crystal  symmetry  case  theory  work function φ [eV]
Nb₁₂AlSiSb₂(111)  Fm-3, no. 202  -  DFT-PBEsol  3.79
PrPd₂Ag₇(113)  P4/mmm, no. 123  -  DFT-r2SCAN  3.91
URe₃C(110)  Pm-3m, no. 221  -  DFT-r2SCAN  4.42
La₃CuGe₂(001)  Pnma, no. 62  -  DFT-r2SCAN  3.15
TaRu3C  Pm-3m  (100) surface, another cut  DFT-PBEsol  3.90
Sn9P8S  I4/mmm  (112) surface  DFT-PBEsol  4.44
PrPd₅Cu₂(116)  I4/mmm, no. 139  -  DFT-PBEsol  4.25
ZrCu₂Cd(211)  Fm-3m, no. 225  -  DFT-r2SCAN  3.96
Nb₆GaTe(221)  Pm-3, no. 200  -  DFT-PBEsol  3.80
rock-salt HgPo(311)  -  -  r²SCAN+rVV10  4.70
WNiB₂(210)  P2₁/m, no. 11  treated as non-magnetic  DFT-r2SCAN  5.02
ScTc₃C(111)  Pm-3m, no. 221  -  DFT-PBEsol  4.76
LaCuGe2  Cmcm  (131) surface  DFT-r2SCAN  3.79
CaPd2Si2  I4/mmm  (102) surface  DFT-r2SCAN  3.56
Nb₆SnSb(211)  Pm-3, no. 200  -  DFT-r2SCAN  3.87
LaBi(100)  Fm-3m, no. 225  -  r²SCAN+rVV10  3.83